Simulation summary

Formula & Symmetry & Method & Calculated band gap [eV] \\
\hline
ScCu₂Co & P4/mmm & HSE06 & 0.00 \\